Computed values

formula & symmetry & case & theory & surface energy [J/m^2] \\
\hline
CaSeO3 & P21/c & (100) surface, ending in O over Se & r2SCAN meta-GGA & 0.27 \\
Er2Mo2C3 & C2/m & (001) surface, ending in Mo over C & r2SCAN meta-GGA & 1.98 \\
Ca3Ru2O7 & P2/c & (100) surface, ending in O over Ca & r2SCAN meta-GGA & 0.84 \\
AlFO₄Sr₃(112) & I4/mcm, tetragonal & outermost layer a half layer of Sr₄O₂, subsurface 2 O & r2SCAN meta-GGA & 1.01 \\